DFT results

| Formula | Symmetry | Method | Mass density [g/cm3] | Mean distance to the closest neighbouring atom [Å] | Unit-cell edge length a [Å] | Unit-cell edge length c [Å] | Average distance from the Mo site to its 4 nearest neighbors [Å] |
|---|---|---|---|---|---|---|---|
| Hf4MoN4 | I4/m | r2SCAN | 12.96 | 2.203 | 7.005 | 4.521 | 2.255 |